Task: estimate the PBE result for BiNbO6Sn2 in P4/mmm.
Answer: density of states N(E) averaged over approximately E_F ± 0.2 eV 0.232 states/eV per atom

Task: estimate the PBE result for Co9NbTaTi in Amm2 (under uniaxial strain of +1% in the [100] direction).
Answer: first-shell Co bond distance (max.) 2.584 Å and mean transverse strain ε_trans -0.384 %

Q: What does PET-OMAD-S (machine-learned potential) give for AuBr4Li3 in I4/mmm?
A: The E_form is -1.19 eV per atom.

Q: What does PBE give for HfZr3O8 in C222 (+1.5% biaxial strain in the (100) plane)?
A: The strain energy per atom is 3.355 meV per atom and the average in-plane stress (tensile positive) is 2.463 GPa.

Q: What does PET-OMat-S (machine-learned potential) give for ScAlSb2 in P3m1 (remark: without LO-TO splitting)?
A: The top zone-centre optical mode is 287 cm^-1.

Task: estimate the r2SCAN result for a sheet of CdSn3O4 (on the lattice of MgSn3O4).
Answer: mean nearest-neighbor separation 2.178 Å, thickness t measured between outermost atomic centres 2.386 Å and average distance from the Cd site to its 4 nearest neighbors 2.183 Å

Q: What does PET-MAD-S 1.6+D3(BJ) (machine-learned potential) give for NbP in I41md (-4.5% equibiaxial strain in (100))?
A: The strain energy per atom is 62.12 meV per atom and the average in-plane stress (tensile positive) is -15.26 GPa.

Q: What does r2SCAN give for HgMgSeTe in R3m (under uniaxial strain of -1.5% in the [1-100] direction)?
A: The strain energy per atom is 0.938 meV per atom and the uniaxial stress σ (positive in tension) is -0.638 GPa.